DFT results

According to DFT (PBEsol), Co diffusion along the Σ13 (431)[-111] symmetric tilt grain boundary in fcc Cu (remark: the same calculation in r2SCAN missed its lab check) has an energy of the substitutional Co above the most stable state of Co there of 0.00 eV, an energy of the pair of substitutional Co and a vacancy on Cu sites above the most stable state of Co there of 0.20 eV and an energy of the Co interstitial or interstitialcy above the most stable state of Co there of 0.14 eV.